[r2SCAN] monoclinic La2Ba2O2Se3 (C2/m): formation energy = -2.80 eV per atom
[PBEsol] orthorhombic ordered Ga0.8Al0.2P0.8Sb0.2 (Imm2), -3% biaxial strain in the (001) plane, other dimensions held (remark: without LO-TO splitting): highest zone-center phonon = 475 cm⁻¹